Computed values

TiHfN2O [No. 107] was studied in PBEsol+U (remark: doubtful), where its directional harmonic mean hole mass ⟨1/m_h*⟩⁻¹ equals 0.553 m_0.

Ca2AuGa3 intermetallic [No. 8] (ε_[001] = -1.6%, uniaxial) was studied in r2SCAN meta-GGA, where its lowest optical phonon frequency at Γ (imaginary shown as negative) equals 69.25 cm-1.